Ag3Cu4 in I4/mmm, (001) in-plane biaxial strain of -1% / EAM (force field) (remark: doubtful: it relaxed to a cell whose proportions differ from the given one's by over 8%) / strain energy 0.585 meV atom⁻¹ / average in-plane stress (tensile positive) -0.759 GPa
Ga2AlAs3 in I-4m2, (001) in-plane biaxial strain of -2.4% / MS2 / strain energy 11.07 meV atom⁻¹ / average in-plane stress (tensile positive) -3.331 GPa
Mg2Hf2Pt4SbAs3 in C2, (001) in-plane biaxial strain of -1.6% / SevenNet-l3i5 (machine-learned potential) / strain energy 4.588 meV atom⁻¹ / average in-plane stress (tensile positive) -2.296 GPa
SrPdBr6 in R-3, -1% uniaxial strain along [1-100] / PBEsol / strain energy 0.165 meV atom⁻¹ / σ (uniaxial, tension positive) -0.171 GPa
TiMnO4 in P21/c, (001) in-plane biaxial strain of +2% / SevenNet-0 (machine-learned potential) / strain energy 6.560 meV atom⁻¹ / average in-plane stress (tensile positive) 4.942 GPa
Ga4SiC4 in P63mc, (0001) in-plane biaxial strain of +0.75% / PBEsol (remark: doubtful: two programs disagree under PBEsol) / strain energy 1.788 meV atom⁻¹
Ba2CuNi3P8 in P-4m2, -3.6% uniaxial strain along [110], other dimensions held / PET-MAD-S 1.6 (machine-learned potential) / strain energy 12.39 meV atom⁻¹ / σ (uniaxial, tension positive) -6.324 GPa
Y5O7 in C2/m, ε = +4.5% along [010], all other strain components zero / PET-OMat-S (machine-learned potential) / strain energy 17.85 meV atom⁻¹ / σ (uniaxial, tension positive) 8.638 GPa
gamma′-TaCo3, +3% axial strain in the [111] direction / EAM (force field) / strain energy 10.01 meV atom⁻¹ / σ (uniaxial, tension positive) 8.707 GPa
In5GaN5As in Cm, +2% biaxial strain in (001), no Poisson relaxation / PET-MAD-S 1.6 (machine-learned potential) / strain energy 10.45 meV atom⁻¹ / average in-plane stress (tensile positive) 4.857 GPa
C12H10Cl2ZnN2O4 in P-1, ε = +3% along [100], all other strain components zero / rVV10 / strain energy 0.896 meV atom⁻¹ / σ (uniaxial, tension positive) 0.855 GPa
LaY3Ag2 in P4/mmm, +2.4% axial strain in the [110] direction / SevenNet-l3i5 (machine-learned potential) / strain energy 2.251 meV atom⁻¹ / σ (uniaxial, tension positive) 1.073 GPa